At the PBE+D3(BJ) level, a freestanding sheet of Bi₂S₃ (bilayer, 180° twist, S on top of S) shows an E_vac − E_CBM of 5.28 eV.
According to HSE06@PBE, a freestanding sheet of Sb₂SeTe₂ (remark: doubtful) has an E_vac − E_CBM of 3.81 eV.